Calculated properties

Q: What does RPBE give for an individual Ag adatom on Mo(110) at +1.5% (tensile) in-plane biaxial strain (remark: not checked against measurements)?
A: The hopping diffusion barrier E_hop along the lowest-barrier direction is 0.139 eV.

Q: What does r2SCAN+rVV10 give for a magnesium adatom on aluminum (110) (remark: this method missed its lab check on barriers)?
A: The hopping diffusion barrier E_hop along the lowest-barrier direction is 0.339 eV, the hopping diffusion barrier along the second easiest direction is 0.754 eV and the barrier for replacement of a surface-layer atom by the adatom (exchange process) is 0.344 eV.

Q: What does PBEsol give for an isolated In adatom on F-covered Si(111) (F bound 1:1 to the top-layer Si atoms) (remark: the same calculation in r2SCAN+rVV10 missed its lab check on barriers; an idealized termination)?
A: The hopping diffusion barrier E_hop along the lowest-barrier direction is 0.121 eV.

Task: estimate the RPBE result for a chromium adatom on iridium (100) (remark: the same calculation in r2SCAN+rVV10 missed its lab check on barriers; functionals disagree on its spin).
Answer: hopping diffusion barrier E_hop along the lowest-barrier direction 0.745 eV

Task: estimate the HSE06//r2SCAN+rVV10 result for a lone cobalt adatom on otherwise adsorbate-free β-Si3N4(0001) (remark: the same calculation in r2SCAN+rVV10 missed its lab check on barriers; the adatom is metastable, as it's lower once it enters or rearranges the surface; assumes that the spin changes freely along the path; the surface is metastable, as it has a lower form).
Answer: hopping diffusion barrier E_hop along the lowest-barrier direction 1.087 eV

Task: estimate the PBEsol result for a chromium adatom on rhenium (0001) (remark: the same calculation in r2SCAN+rVV10 missed its lab check on barriers; functionals disagree on its spin).
Answer: hopping diffusion barrier E_hop along the lowest-barrier direction 0.159 eV

Task: estimate the r2SCAN+rVV10 result for a single Mn atom adsorbed on Cu(111) at a biaxial strain of −1.5% (remark: not checked against measurements).
Answer: hopping diffusion barrier E_hop along the lowest-barrier direction 0.026 eV

Task: estimate the RPBE result for a bismuth adatom on ruthenium (10-10) (remark: the same calculation in r2SCAN+rVV10 missed its lab check on barriers; the program warned about an electronic state; the slab's magnetism may be an artefact).
Answer: hopping diffusion barrier E_hop along the lowest-barrier direction 0.270 eV and hopping diffusion barrier along the second easiest direction 0.934 eV